First-principles data

formula  symmetry  case  theory  remark  E$_{vac}$ − E$_{VBM}$ [eV]
CsOH·2H$_2$O  #29  (110) facet, 2 H (out of OH$_2$) termination above O$_2$H$_2$ (out of O$_2$H$_4$), a half-occupied layer of H, 2 H (out of O$_2$H$_4$), O (out of OH$_2$) and OH, from the bulk band edges  HSE06  -  6.78
ordered Ga$_{0.25}$Al$_{0.75}$N  #215  (210) facet, a half-occupied layer of Al termination above a half-occupied layer of N, Al (out of GaAl) and 2 N, from the bulk band edges  HSE06  -  5.44
ZnMnSi2O6  C2/c  (010) surface, ending in Zn (out of ZnO2) over 2 O (out of ZnO2) and Mn, from the bulk band edges  HSE06  -  6.50
BiKRb$_2$F$_6$  #225  (100) facet, a half-occupied layer of Rb termination above F, from the bulk band edges  r2SCAN  -  5.19
AgGaSeS  I212121  (110) surface, ending in S over AgGa, from the bulk band edges  HSE06  -  6.35
Sr2TmSbO6  P21/c  (10-1) surface, ending in O over O and O, from the bulk band edges  r2SCAN  4f levels left out  6.48
Ti$_2$NdLiO$_6$  #26  (010) facet, 2 O termination above O and Li, from the bulk band edges  HSE06  4f levels left out  7.80
Ba3F8  Cm  (010) surface, ending in half a plane of BaF2 over F, from the bulk band edges  r2SCAN  -  7.20
InTeI  P21/c  (20-1) surface, ending in I over Te and In, from the bulk band edges  r2SCAN+rVV10  -  6.34
selenium monosulfide  #1  (001) facet, a half-occupied layer of Se termination above S, S, Se and S, from the bulk band edges  HSE06  -  5.60
ordered Ga$_{0.75}$Al$_{0.25}$P  #121  (110) facet, Ga$_2$P$_2$ termination above GaAlP$_2$, from the bulk band edges  r2SCAN  -  5.67
NbGaCa$_2$O$_6$  #12  (111) facet, 2 O termination above O, from the bulk band edges  r2SCAN  -  6.90
CuRhSnS4  Imma  (011) surface, ending in Sn over Cu, from the bulk band edges  r2SCAN  -  4.41
SrXe$_3$F$_{18}$P$_2$  #12  (100) facet, 2 F (out of 3 F) termination above 2 Xe and F, from the bulk band edges  HSE06  -  9.91
RuBiSbO$_6$  #163  (10$\bar{1}$0) facet, Sb (out of RuSb) termination above a half-occupied layer of O, a half-occupied layer of O, Ru (out of RuSb) and Bi$_2$O$_4$, from the bulk band edges  HSE06  -  6.30
tetragonal double perovskite WCdSr$_2$O$_6$  #87  (001) facet, O termination above 2 Sr, from the bulk band edges  r2SCAN  -  4.53
Rb3Sb2Br9  P-3m1  (10-10) surface, ending in 2 Br over RbSbBr, 2 Br and RbSbBr, from the bulk band edges  HSE06  -  5.69
CuB2S4O16(100) slab  P-1  O-terminated, with O beneath, from the bulk band edges  HSE06  -  10.39
PrPS$_4$  #142  (213) facet, S (out of PS) termination above 2 S (out of Pr$_2$S$_2$), S (out of 3 S), 2 S (out of 3 S), 2 Pr (out of Pr$_2$S$_2$), P (out of PS) and P$_3$S$_3$, from the bulk band edges  HSE06  4f levels left out  7.15
In3GaSb4  I-42m  (110) surface, ending in InGaSb2 over Sb, from the bulk band edges  r2SCAN+rVV10  -  4.72
NbMnF$_6$  #2  (110) facet, F termination above 2 F, from the bulk band edges  r2SCAN+U  -  5.12
MgCu$_2$SiSe$_2$S$_2$  #5  (30$\bar{1}$) facet, CuSeS termination above MgSi, from the bulk band edges  HSE06  -  6.13
lithium metaarsenate  #15  (010) facet, Li termination above a half-occupied layer of O and Li, from the bulk band edges  HSE06  -  8.66
M-type gadolinium tantalate  #15  (11$\bar{1}$) facet, O termination above Gd, from the bulk band edges  HSE06  -  6.57